Calculated properties

With HSE06, we obtain for the aragonite-type LaBO3 (101) surface (top layer 2 O, then La, from the bulk band edges) an ionization potential of 6.64 eV.

With r²SCAN+rVV10, we obtain for the (011) surface of SeO2 (P212121) (ending in O over Se, O and O, from the bulk band edges) an ionization potential of 7.50 eV.

Calculations on the S3 Zr1 (130) surface (Cmcm) (top layer S, then S and ZrS, from the bulk band edges) with HSE06 yield an ionization potential of 6.29 eV.

With HSE06, we obtain for the C8H10K2N2Zn (11-1) surface (C2/c) (top layer H, then a half-occupied layer of H, H and C, from the bulk band edges) an ionization potential of 5.99 eV.

Calculations on the Fe2 O5 Rb4 (11-1) surface (C2/c) (top layer RbO, then Rb, from the bulk band edges) with HSE06 yield an ionization potential of 3.81 eV.

With HSE06, we obtain for the (001) surface of FeSi2 (Cmce) (ending in Fe over 2 Si, from the bulk band edges) an ionization potential of 5.23 eV. Experiment gives FeSi2 (β, Cmce) an ionisation energy of 4.71 eV (n-type epitaxial film, photoelectron threshold).

Calculations on the Ag2 Cd1 S3 Si1 Te1 (110) surface (Cm) (top layer a half-occupied layer of Cd, then Te, from the bulk band edges) with HSE06 yield an ionization potential of 5.27 eV.

With r²SCAN+rVV10, we obtain for the P1 Rb1 Se6 (010) surface (Pca21) (top layer Se, then Se and 2 Se, from the bulk band edges) an ionization potential of 5.80 eV.

Calculations on the Al1 Cu2 Ga1 Te4 (001) surface (I-4) (top layer Cu (out of CuGa), then 2 Te, from the bulk band edges) with HSE06 yield an ionization potential of 6.07 eV.

With HSE06, we obtain for the Au1 Rb1 (100) surface (Pm-3m) (top layer a half-occupied layer of Rb, then Au, from the bulk band edges) (remark: The ionisation energy lies outside the usual range, so it may be wrong) an ionization potential of 1.40 eV.

Calculations on the F6 Fe1 Ga1 (01-12) surface (R-3) (top layer a half-occupied layer of F, then 2 F, FeGa, 2 F and 2 F, from the bulk band edges) with HSE06 yield an ionization potential of 11.84 eV.

With HSE06, we obtain for the Ag1 Hg1 P1 S4 (010) surface (Pc) (top layer S, then HgS, from the bulk band edges) an ionization potential of 6.52 eV.

Calculations on the Ge1 N4 Si1 Zn2 (110) surface (I-4) (top layer N, then ZnSi, from the bulk band edges) with HSE06 yield an ionization potential of 7.09 eV.

Calculations on the Gd1 Rb1 Te4 (100) surface (P4/nbm) (top layer 2 Te, then RbGd, from the bulk band edges) with r²SCAN+rVV10 yield an ionization potential of 4.22 eV.

With r²SCAN, we obtain for the La2 Li2 O10 Ti3 (101) surface (I4/mmm) (top layer O, then La, from the bulk band edges) an ionization potential of 5.10 eV.

Calculations on the Fe1 O6 Pt1 Sb1 (0001) surface (P-31c) (top layer a half-occupied layer of Fe, then 3 O, from the bulk band edges) with HSE06 yield an ionization potential of 9.21 eV.

With r²SCAN+rVV10, we obtain for the Al4 Cd1 S1 Sb4 (01-120) surface (R3m) (top layer a half-occupied layer of CdS, then Al4Sb4, from the bulk band edges) an ionization potential of 4.96 eV.

With HSE06, we obtain for the Al1 Cr1 O6 Ta1 (110) surface (P42nm) (top layer 3 O, then Al2Cr2Ta2O6, from the bulk band edges) an ionization potential of 7.81 eV.

Calculations on the Hg1 Na1 O4 P1 (100) surface (Cmcm) (top layer O, then NaHgPO2, from the bulk band edges) with r²SCAN yield an ionization potential of 7.04 eV.

Calculations on the Ag1 Ga1 Ge1 Se4 (001) surface (I-4) (top layer a half-occupied layer of Ge, then 2 Se, from the bulk band edges) with HSE06 yield an ionization potential of 6.19 eV.

Calculations on the wolframite-type InNbO4 (010) surface (top layer 2 O, then In, from the bulk band edges) with HSE06 yield an ionization potential of 7.92 eV.

Calculations on the H6 Mg1 O16 S4 (010) surface (P21/c) (top layer 2 H (out of H2O), then O (out of H2O) and O, from the bulk band edges) with r²SCAN+rVV10 yield an ionization potential of 8.41 eV.

Calculations on the C6H8CdN10O4 (110) surface (C2/c) (top layer H, then N, from the bulk band edges) with HSE06 yield an ionization potential of 7.71 eV.

With HSE06, we obtain for the pyrochlore-type Sc2Si2O7 (110) surface (top layer a half-occupied layer of ScSi, then 2 O, from the bulk band edges) an ionization potential of 7.54 eV.